First-principles data

According to DFT (r2SCAN), La2RuAgZn [No. 11] has a mean Bader basin volume (La) of 24.9 Å³, a mean Bader basin volume (Ru) of 24.2 Å³, a mean Bader basin volume (Ag) of 29.1 Å³ and a mean Bader basin volume (Zn) of 18.4 Å³.
At the DFT (r2SCAN) level, Hf2Cu3 [No. 139] shows a mean Bader basin volume (Hf) of 14.8 Å³ and a mean Bader basin volume (Cu) of 16.1 Å³.
At the DFT (r2SCAN) level, ScMg2Zn3 [No. 123] shows a mean Bader basin volume (Sc) of 12.5 Å³, a mean Bader basin volume (Mg) of 6.4 Å³ and a mean Bader basin volume (Zn) of 26.8 Å³.
According to DFT (r2SCAN), Hf2TiO6 [P42/mnm] has a mean Bader basin volume (Hf) of 9.9 Å³, a mean Bader basin volume (Ti) of 6.9 Å³ and a mean Bader basin volume (O) of 13.3 Å³.
At the DFT (r2SCAN) level, HfTi3Ru2 [P4/mmm] shows a mean Bader basin volume (Hf) of 21.9 Å³, a mean Bader basin volume (Ti) of 10.9 Å³ and a mean Bader basin volume (Ru) of 20.8 Å³.
At the r²SCAN+rVV10 level, C12H8Br2MnN4 [No. 58] shows a mean Bader basin volume (Mn) of 11.4 Å³, a mean Bader basin volume (C) of 10.8 Å³, a mean Bader basin volume (N) of 19.1 Å³, a mean Bader basin volume (H) of 5.9 Å³ and a mean Bader basin volume (Br) of 35.2 Å³.
According to DFT (r2SCAN), Cu8ZnAl2 [No. 2] has a mean Bader basin volume (Cu) of 13.2 Å³, a mean Bader basin volume (Zn) of 12.4 Å³ and a mean Bader basin volume (Al) of 7.3 Å³.
According to r²SCAN+rVV10, MnSn2Te3 [No. 62] has a mean Bader basin volume (Mn) of 15.6 Å³, a mean Bader basin volume (Sn) of 28.4 Å³ and a mean Bader basin volume (Te) of 39.8 Å³.
According to DFT (r2SCAN), Sc2ZrRu [No. 71] has a mean Bader basin volume (Sc) of 13.5 Å³, a mean Bader basin volume (Zr) of 22.3 Å³ and a mean Bader basin volume (Ru) of 30.8 Å³.
According to DFT (r2SCAN), TiPd2Au2 [No. 11] has a mean Bader basin volume (Ti) of 9.8 Å³, a mean Bader basin volume (Pd) of 16.6 Å³ and a mean Bader basin volume (Au) of 18.4 Å³.
According to DFT (r2SCAN), Na6ZnF8 [No. 225] has a mean Bader basin volume (Na) of 8.0 Å³, a mean Bader basin volume (Zn) of 8.5 Å³ and a mean Bader basin volume (F) of 16.5 Å³.
At the r²SCAN+rVV10 level, Rb3LiPu2S6 [No. 12] shows a mean Bader basin volume (Rb) of 27.2 Å³, a mean Bader basin volume (Li) of 4.3 Å³, a mean Bader basin volume (Pu) of 18.9 Å³ and a mean Bader basin volume (S) of 33.0 Å³.